Computed values

- YFeB (space group P4/nmm): PET-OMat-S (machine-learned potential) wavenumber of the lowest-lying optical phonon at the Brillouin zone centre (negative if imaginary) 114.0 cm^-1
- Mg2GaN (space group R-3m): LDA wavenumber of the lowest-lying optical phonon at the Brillouin zone centre (negative if imaginary) 58.09 cm^-1
- ordered ZnSe$_{0.1}$S$_{0.1}$Te$_{0.8}$ (space group C222): PET-OMat-S (machine-learned potential) wavenumber of the lowest-lying optical phonon at the Brillouin zone centre (negative if imaginary) 40.89 cm^-1
- Mo5Cu (space group C2/m): MACE-MPA-0 (machine-learned potential) wavenumber of the lowest-lying optical phonon at the Brillouin zone centre (negative if imaginary) -78.47 cm^-1
- lithium tantalum oxide (LiTaO$_2$) (space group P6$_3$/mmc): LDA wavenumber of the lowest-lying optical phonon at the Brillouin zone centre (negative if imaginary) 55.53 cm^-1
- Mg-Zn-Al compound Mg$_6$ZnAl (space group P4/mmm): PET-OMAD-S (machine-learned potential) wavenumber of the lowest-lying optical phonon at the Brillouin zone centre (negative if imaginary) 90.51 cm^-1
- cubic HgCsCl$_3$: r2SCAN wavenumber of the lowest-lying optical phonon at the Brillouin zone centre (negative if imaginary) 36.76 cm^-1
- RuPd2NiSi4 (space group Pm): MACE-MPA-0 (machine-learned potential) wavenumber of the lowest-lying optical phonon at the Brillouin zone centre (negative if imaginary) 99.16 cm^-1
- InBSb2 (space group R3m): LDA wavenumber of the lowest-lying optical phonon at the Brillouin zone centre (negative if imaginary) 40.79 cm^-1
- Li$_3$PSSe$_3$ (space group Cm): PBEsol wavenumber of the lowest-lying optical phonon at the Brillouin zone centre (negative if imaginary) 50.96 cm^-1, average high-frequency dielectric constant 5.199, directionally averaged long-wavelength refractive index 2.280
- Zr$_2$TiS$_5$Se (space group Cm): PET-OMat-S+D3(BJ) (machine-learned potential) wavenumber of the lowest-lying optical phonon at the Brillouin zone centre (negative if imaginary) -32.48 cm^-1
- U-V compound UV$_2$ (space group Fd-3m), uniaxially strained by +4.5% along [001]: MACE-MPA-0 (machine-learned potential) wavenumber of the lowest-lying optical phonon at the Brillouin zone centre (negative if imaginary) 12.70 cm^-1
- H4PbAsCl3 (space group #146): PET-MAD-S 1.6+D3(BJ) (machine-learned potential) wavenumber of the lowest-lying optical phonon at the Brillouin zone centre (negative if imaginary) -151.3 cm^-1
- HgB$_4$O$_7$ (space group Cmcm): SevenNet-0 (machine-learned potential) wavenumber of the lowest-lying optical phonon at the Brillouin zone centre (negative if imaginary) 55.08 cm^-1
- rubidium lithium platinum fluoride (RbLiPtF$_6$) (space group P312): SevenNet-0 (machine-learned potential) wavenumber of the lowest-lying optical phonon at the Brillouin zone centre (negative if imaginary) 59.55 cm^-1
- ReCo2Si (space group Fm-3m): PBEsol wavenumber of the lowest-lying optical phonon at the Brillouin zone centre (negative if imaginary) -105.3 cm^-1
- Y-Pb compound YPb$_2$ (space group I4$_1$/amd): PBEsol wavenumber of the lowest-lying optical phonon at the Brillouin zone centre (negative if imaginary) 19.92 cm^-1
- zirconium tantalum nickel silicide (Zr$_2$TaNi$_4$Si$_4$) (space group Imm2): MACE-MPA-0 (machine-learned potential) wavenumber of the lowest-lying optical phonon at the Brillouin zone centre (negative if imaginary) 90.07 cm^-1
- GaCdSbS (space group R3m): SevenNet-l3i5+D3(BJ) (machine-learned potential) wavenumber of the lowest-lying optical phonon at the Brillouin zone centre (negative if imaginary) 44.35 cm^-1
- francium platinum fluoride (Fr$_2$PtF$_5$) (space group P4/mmm): PET-MAD-S 1.6 (machine-learned potential) wavenumber of the lowest-lying optical phonon at the Brillouin zone centre (negative if imaginary) 42.46 cm^-1
- lutetium tin selenide (Lu$_2$SnSe) (space group R-3m): PBEsol wavenumber of the lowest-lying optical phonon at the Brillouin zone centre (negative if imaginary) 84.81 cm^-1
- Nb-Pt compound Nb$_2$Pt$_3$ (space group I4/mmm): PET-OMAD-S (machine-learned potential) wavenumber of the lowest-lying optical phonon at the Brillouin zone centre (negative if imaginary) 69.69 cm^-1
- Ag-In compound Ag$_7$In (space group Fmmm): MACE-MPA-0 (machine-learned potential) wavenumber of the lowest-lying optical phonon at the Brillouin zone centre (negative if imaginary) 62.10 cm^-1
- Sc-Nb-Ga compound Sc$_4$NbGa$_3$ (space group I4/mmm): MACE-MPA-0 (machine-learned potential) wavenumber of the lowest-lying optical phonon at the Brillouin zone centre (negative if imaginary) 80.84 cm^-1
- sodium bismuth hafnium oxide (NaBiHf$_2$O$_6$) (space group C2/m): MACE-MPA-0 (machine-learned potential) wavenumber of the lowest-lying optical phonon at the Brillouin zone centre (negative if imaginary) -25.39 cm^-1
- beryllium lead nitride (BePbN$_2$) (space group I-42d): PBEsol wavenumber of the lowest-lying optical phonon at the Brillouin zone centre (negative if imaginary) 115.3 cm^-1
- C$_{15}$Bi$_2$O$_{15}$W$_3$ (space group P-1), under 2 GPa pressure: rVV10 (remark: doubtful: the cell isn't fully relaxed) wavenumber of the lowest-lying optical phonon at the Brillouin zone centre (negative if imaginary) 18.20 cm^-1
- Cd2SeTe (space group P-4m2): Stillinger-Weber (force field) wavenumber of the lowest-lying optical phonon at the Brillouin zone centre (negative if imaginary) 88.54 cm^-1
- Li$_2$HCl (space group R-3m), (0001) in-plane biaxial strain of +1%: PBEsol wavenumber of the lowest-lying optical phonon at the Brillouin zone centre (negative if imaginary) 224.5 cm^-1
- ordered Sr$_{2.5}$Ca$_{0.5}$Li$_2$ (space group P4/mmm): PET-OMat-S (machine-learned potential) wavenumber of the lowest-lying optical phonon at the Brillouin zone centre (negative if imaginary) 28.58 cm^-1
- Ti-Mn-Ag compound TiMnAg$_6$ (space group P4/mmm): MACE-MPA-0 (machine-learned potential) wavenumber of the lowest-lying optical phonon at the Brillouin zone centre (negative if imaginary) 71.95 cm^-1
- silver lead iodide (AgPbI$_3$) (space group Cmcm): PBEsol wavenumber of the lowest-lying optical phonon at the Brillouin zone centre (negative if imaginary) -32.70 cm^-1